Calculated properties

Task: estimate the r2SCAN+rVV10 result for rhombohedral NdW₆S₈ (space group R-3).
Answer: formation energy -0.86 eV/atom